Calculated properties

compound & space group & case & method & remark & engineering shear strain at the peak stress [%] \\
\hline
LiNbO$_{3}$ & R3c & LiNbO$_{3}$-type crystal, [01$\bar{1}$$\bar{1}$] shear loading on (01$\bar{1}$2), cell otherwise free to relax & RPBE & not checked against measurements; the functionals may not fail in the same way & 8.4 \\
MoSi$_{2}$ & I4/mmm & C11b phase, pure shear stress on the (010) plane in the [100] direction & r2SCAN meta-GGA & not checked against measurements; in r2SCAN an instability sets in before the peak & 28 \\
GaN & P63mc & wurtzite structure, in shear on (11-22) along [-1-123], other stresses relaxed & r2SCAN meta-GGA & not checked against measurements & 28 \\
Ru & P6$_{3}$/mmc & fully relaxed (0001)[1$\bar{1}$00] shear deformation & RPBE & not checked against measurements & 12.2 \\